First-principles data

crystal  theory  remark  thermochemical threshold energy at 0 K [eV]
the gas-phase dissociative ionization e⁻ + SiCl3(OMe) → SiCl2(OMe)⁺ + Cl + 2 e⁻  PBE0-D3(BJ)//ωB97X-D3(BJ)  not checked against measurements  12.05